Calculated properties

AsCe2N2 (I4/mmm), pressure: 2 GPa
functional: r2SCAN+rVV10
remark: doubtful
near-Fermi-level density of states (DOS, window half-width ≈ 0.2 eV): 0.518 states/eV per atom

4H-Au (P63/mmc), +1.5% uniaxial strain along [0001]
functional: vdW-DF-cx
remark: doubtful: the k-mesh, or the interpolation on it, may be too coarse
near-Fermi-level density of states (DOS, window half-width ≈ 0.2 eV): 0.292 states/eV per atom